Calculated properties

| Compound | Symmetry | System | Functional | Remark | Energy of formation [eV per atom] | experiment |
|---|---|---|---|---|---|---|
| YNbV5Sn6 | Cmm2 | - | PBEsol | doubtful: it includes the strain energy of another functional's geometry | -0.31 | - |
| BiSbSe2Te | R-3m | - | PBEsol+D3 | doubtful: it includes the strain energy of another functional's geometry | -0.27 | - |
| CuAl | C2/m | - | PBE | - | -0.14 | CuAl (η2, C2/m): formation enthalpy -39.9 kJ/mol |
| GeSnO4 | C2 | - | PBEsol | - | -1.49 | - |
| Nb2Cr2CN | P4mm | - | PBE | doubtful: it includes the strain energy of another functional's geometry | -0.53 | - |
| InS | P63/mmc | sheet, 1 layer | PBE+D3(BJ) | - | -0.53 | - |
| InBi2SbTe4Se2 | Cm | - | PET-OMat-S+D3(BJ) (machine-learned potential) | - | -0.26 | - |
| Na4Zn4SiCSe2 | I4mm | - | r2SCAN | doubtful: it includes the strain energy of another functional's geometry | -0.30 | - |
| TiMoGe2 | P-6m2 | - | PBE | - | -0.23 | - |
| Ga2In2STe3 | P3m1 | - | rev-vdW-DF2 | - | -0.36 | - |
| rutile-type zirconia | - | - | PBEsol | - | -3.48 | ZrO2 (monoclinic, P21/c): formation enthalpy -1100.6 kJ/mol, or -3.8023 eV/atom (298 K) |
| CrWO6 | P4cc | - | PBEsol | - | -1.84 | - |
| δ-gallium selenide | P63mc | - | PBE+D3(BJ) | - | -0.57 | GaSe (phase not stated): formation enthalpy -161.2 kJ/mol |
| Mg2Zn3Cd3O8 | Pm | - | PBEsol | - | -1.59 | - |
| Bi2Sb2SeSTe4 | - | sheet | PET-MAD-S 1.6 (machine-learned potential) | - | -0.26 | - |
| calcium hydride fluoride | F-43m | - | PBE | doubtful: it includes the strain energy of another functional's geometry | -2.22 | - |